{"formula": "bare TiN(100)", "case": "Cl atom (bonded to Ti of the surface) of adsorbed atomic Cl, coverage 0.86 per nm²", "xc": "r²SCAN+rVV10", "adsorbate–substrate bond distance d(Cl–Ti) [angstrom]": 2.35, "perpendicular height above the outermost heavy atom of the adsorbate-free substrate [angstrom]": 2.4}
{"formula": "gaseous AsEt2", "case": "name: diethylarsenic", "xc": "CCSD(T)//ωB97X-D3(BJ)", "ionization energy (adiabatic) [eV]": 7.47}
{"formula": "dissociative electron attachment to gas-phase ZnCl2(AsH3) producing ZnCl2⁻ and AsH3", "xc": "ωB97M-V//ωB97X-D3(BJ)", "remark": "not checked against measurements", "thermochemical reaction threshold ΔE(0 K) [eV]": -0.82}
{"formula": "V_O with added N near the a-SiO2/a-InGaZnO4 interface", "case": "z = 3.3 Å into amorphous InGaZnO4, with z = 0 at interface 1", "xc": "HSE06", "remark": "one site in one model; includes a wider rearrangement of the stack; its depth differs with its charge; not checked against measurements", "binding energy Eb referenced to an isolated N atom, positive for a bound state, with the defect charge unchanged at +1 [eV]": 3.33}
{"formula": "isolated Ca⁰–Sb⁰ atom pair", "case": "lowest-lying state found, unrestricted orbitals", "xc": "scalar-relativistic r²SCAN", "Nα − Nβ at R = 1.3 Å": 1, "Nα − Nβ at R = 1.4 Å": 1, "Nα − Nβ at R = 1.5 Å": 1, "Nα − Nβ at R = 1.6 Å": 1, "Nα − Nβ at R = 1.8 Å": 1, "Nα − Nβ at R = 2 Å": 1}
{"formula": "N on Se's site beside N on Se's site in the same plane in free-standing monolayer 2H-WSe2", "xc": "r²SCAN+rVV10", "remark": "a lower bound, as the guest's own compounds aren't counted; not checked against measurements", "formation energy of the neutral defect under W-rich conditions, with μ_N referenced to N2 gas [eV]": 0.44, "formation energy of the neutral defect under Se-rich conditions, with μ_N referenced to N2 gas [eV]": 2.06}
{"formula": "fluorinated monoclinic HfO2(-111), with 18.3 F per nm²", "case": "ligand transfer F* + Ga(NMe2)3 → NMe2* + GaF(NMe2)2, which hands NMe2 to a top Hf atom (originally bonded to 5 F and 3 O), 1.31 nm² cell", "xc": "r²SCAN+rVV10", "remark": "the starting site has a lower form; the surface is metastable, as it has a lower form", "new N–Hf bond length in the product [angstrom]": 1.98}
{"formula": "zincblende GeSi", "sg": "F-43m", "case": "Al-on-Si substitution (AlSi), modeled as ordered, q = -1 defects at 1E20/cm³, no phonon scattering by electrons or holes", "xc": "HSE06 (partly with r²SCAN force constants) + T-matrix and Boltzmann transport", "remark": "the same calculation in r2SCAN missed its lab check on dopants that give free carriers; the change in the bonds probably reaches beyond the atoms calculated; the real, disordered material conducts heat much less well", "kL (T = 200 K) [W/m·K]": 145, "kL (T = 400 K) [W/m·K]": 76.9, "kL (T = 600 K) [W/m·K]": 53.0}
{"formula": "the gas-phase dissociative electron attachment e⁻ + GeH(vinyl) → GeH + C2H3⁻", "xc": "PBE0-D3(BJ)//ωB97X-D3(BJ)", "remark": "not checked against measurements", "thermochemical reaction threshold ΔE(0 K) [eV]": 2.58}
{"formula": "the aqueous cleavage of the Si-N bond of Si(NHSiH3)2F-NHSiH3 (a cluster model of silicon nitride) by H2PO4⁻", "case": "3 further explicit waters, etchant at 1 mol/L, associative path", "xc": "r²SCAN-D4/SMD//B3LYP-D4", "remark": "this method missed its lab check", "G(reactant complex) − G(separated reactants) at 25 °C [kJ/mol]": 13.6, "ΔG‡(TS1) vs. separated reactants (Si–O formation, 25 °C) [kJ/mol]": 35.1, "Gibbs energy change from the separated reactants to the first intermediate (adduct) at 25 °C [kJ/mol]": 13.0, "ΔG(separated reactants → TS2) at 25 °C (H transfer) [kJ/mol]": 20.2, "G(INT2, adduct) − G(separated reactants) at 25 °C [kJ/mol]": -3.8, "TS3 free energy vs. free reactants (Si-N bond rupture, 25 °C) [kJ/mol]": -1.4}
{"formula": "gaseous CdO", "case": "name: cadmium monoxide", "xc": "ωB97M-V//ωB97X-D3(BJ)", "remark": "not checked against measurements", "vertical detachment energy (VDE) of the anion [eV]": 1.87}
{"formula": "clean Si(001)-2×1, with its top layer of As", "case": "reaction P (adatom) + As (top layer) → P (top layer) + As (adatom) (an adatom's exchange into the top layer), 2.36 nm² cell", "xc": "transition-state theory on RPBE//r²SCAN+rVV10", "remark": "not checked against measurements", "log k (base 10, s⁻¹), 400 °C": 7.1, "log k (base 10, s⁻¹), 600 °C": 8.4, "log k (base 10, s⁻¹), 800 °C": 9.2, "log k (base 10, s⁻¹), 1000 °C": 9.7}
{"formula": "beta-Si3N4", "sg": "P63/m", "case": "Ge on Si's site, net spin 0 μB at charge 0 and 1 μB at charge -1", "xc": "DD-r²SCAN", "remark": "one charge is never the lowest (negative U); from an extrapolated curve; such values missed their lab check", "Franck–Condon shift dFC in charge state -1, from the geometry of charge state 0 [eV]": 1.51, "Huang–Rhys factor S for relaxation in charge state -1 from the geometry of charge state 0": 32}
{"formula": "the reaction cyclo[C(CH2CH3)(SiI3)CHCHCHCH]* → cyclo[C(CH2CH3)(SiI2)CHCHCHCH]* + I* on Si-terminated NiSi2(111)", "xc": "r²SCAN+rVV10//rev-vdW-DF2", "remark": "the same calculation in rev-vdW-DF2 missed its lab check; the barrier may be too low, as DFT didn't follow the whole path", "activation energy from the adsorbed reactant [eV]": 0.85, "transition-state energy referenced to the vapor-phase reactant [eV]": -0.36}
{"formula": "C", "sg": "Fd-3m", "case": "complex of Mg on a lattice site and the H interstitial (Mg_C–H_i), charge +1, Cs but nearly C3v symmetry, local vibrational mode: the only one, mainly a stretch of C-H", "xc": "r²SCAN", "remark": "rough, as the stretch pulls hard on its neighbours", "harmonic frequency shift on replacing the defect's hydrogen with deuterium [cm⁻¹]": -1128.8, "ratio of harmonic wavenumbers before and after replacing the H atom in the defect with deuterium": 1.378, "Δν_harm (¹²C→¹³C, one C at 1.01 Å from defect H) [cm⁻¹]": -7.7}
{"formula": "SiO2/Si3N4 interface model 2", "case": "Si dangling bond (backed by three N) (charge +1; 2.0 Å into the amorphous Si3N4 from the interface; nearest its centre are Si at 0.0 Å, N at 1.7 Å and N at 1.7 Å) in a stack", "xc": "PBEsol on HSE06 geometries", "remark": "atoms' shifts narrowly missed their lab check; one small model of the interface", "defect-induced N 1s BE shift in the initial-state approximation (one atom, 3.4 Å from the defect center) [eV]": 0.89, "mean initial-state N 1s core-level shift (CLS) in binding energy due to the defect for 2 atoms at 3.5 Å from its centre [eV]": 0.58, "defect-induced O 1s BE shift in the initial-state approximation (one atom, 3.6 Å from the defect center) [eV]": 0.84}